r²SCAN run on Mo at the coincidence interface of Ru(0001) with Ti-terminated TiN(111), one solute atom per 1.01 nm², matched at 16:13 surface cells, rotated by 13.9°, TiN strained by 0.3% and 0.3% (remark: not checked against measurements; an idealized interface, with no sites tried inside the TiN; the conductor would break within itself first) finished: solute segregation energy to the free TiN fracture surface relative to a substitutional site in bulk Ru (negative if bound) = 2.14 eV
BEEF-vdW on rescaled rev-vdW-DF2 geometries run on Al/Co-terminated CoAl(110) with one Co atom 2.1 Å below the surface replaced by O, O moves off-site on relaxation (remark: the same calculation in rev-vdW-DF2 missed its lab check on pure metals; metastable, as the impurity lies over 1 eV lower away from the site) finished: substitution energy with O referenced to gas-phase H2O minus H2 and Co to ferromagnetic bulk Co = 1.60 eV, segregation energy ΔE_seg referenced to a like site 4.1 Å beneath the surface (negative values favour this site) = -0.37 eV